Compound & Space group & Case & Theory & Film refractive index at 405 nm & 405 nm k value of the film \\
\hline
Ta$_{2}$Os$_{3}$IrZn$_{2}$ & No. 224 & gap: HSE06, wavelength: 405, period: 100, width: 30, height: 150 & r2SCAN, with independent particles & 4.81 & 3.21 \\